Calculated properties

Task: estimate the PBEsol ΔSCF on r2SCAN+rVV10 geometries result for a surface O atom (bonded to 3 La, and to Hf of the adsorbate; 0.5 Å above the adsorbate-free surface's top heavy atom) beside intact adsorbed HfCp(NMe2)3 on unfunctionalized (0001) face of hexagonal La2O3 (coverage 0.83 per nm²) (remark: its lab check passed, but had no case like this; the substrate's O line converged slowly; a little less sure, as it converged slowly).
Answer: O 1s binding energy shift relative to the substrate peak 0.62 eV

Task: estimate the HSE06 ΔSCF on r2SCAN geometries result for an O atom (of a hydroxyl; neighbours In at 2.28 Å (which has 7 O), In at 2.35 Å (6 O), In at 2.58 Å (4 O); H at 0.967 Å; 0.97 Å from the defect) at interstitial H (charge -1; as a hydroxyl; nearest metals In at 2.6 Å, In at 2.7 Å, In at 2.7 Å, In at 2.9 Å and In at 2.9 Å) in amorphous form of In2O3 (remark: a learned potential made the glass; metals trap two of the electrons, and in HSE06 such forms are almost never as stable as charge +1; includes a lasting rearrangement of the glass; without the cell's charged background, about 0.2 eV higher per unit of positive charge).
Answer: ΔEB(O 1s) with respect to the pristine-film O average 0.73 eV

Task: estimate the r2SCAN ΔSCF on r2SCAN+rVV10 geometries result for an O atom (in a molecule with no bond to the surface; bonded to H and C; accepting an H bond from O, donating an H bond to O; one of 2 alike) of intact adsorbed ethylene glycol on α-cristobalite SiO2(101) with 4.9 single silanols per nm² (coverage 0.61 per nm²) (remark: not checked against measurements).
Answer: core-level O 1s binding-energy shift (relative to O bonded to H and C in gaseous glycol, a mean over 2 such atoms) 0.13 eV, initial-state part of the O 1s shift (relative to O bonded to H and C in gaseous glycol, a mean over 2 such atoms) 1.15 eV and final-state (screening) part of the O 1s shift (relative to O bonded to H and C in gaseous glycol, a mean over 2 such atoms) -1.02 eV

Q: What does r2SCAN ΔSCF give for an O atom (neighbours Ga at 1.83 Å (which has 4 O), Ga at 1.92 Å (4 O), In at 2.36 Å (6 O), Zn at 2.42 Å (5 O)) in In-Ga-Zn oxide (amorphous, 2:3:1 metal atomic ratio) (defect-free, quenched sample 7) (remark: not checked against measurements; a learned potential made the glass)?
A: The ΔEB(O 1s) with respect to the pristine-film O average is 0.40 eV.